PBEsol on r2SCAN geometries predicts that Bi dissolved in TiC (titanium carbide) in #225 (element-rich limits at μ_i = μ_i(pure element) or where a vacancy formation energy reaches zero, other compounds neglected) (remark: the same calculation in r2SCAN missed its lab check) has an activation energy for C-vacancy-mediated diffusion at equilibrium under Ti-rich conditions, referenced to the most stable site of 2.99 eV and a C-rich equilibrium activation enthalpy of diffusion via V_C, with its most stable site as the zero of energy of 3.88 eV.